First-principles data

PBE0 run on 2H-tin disulfide, +4.5% [11-20]/[1-100] shear strain finished: calculated E_g^dir = 3.379 eV [experimental value: unstrained SnS2 (CdI2 type (C6), P-3m1): smallest direct gap 2.88 eV (direct transition, optical absorption)]
PBEsol run on ordered Sn0.5Ge0.5O2 [I-4m2, tetragonal], (001) biaxial strain, ε = -1% finished: calculated E_g^dir = 1.860 eV